According to r2SCANh, GdAl2 (space group No. 227) has an E_f of -0.57 eV per atom.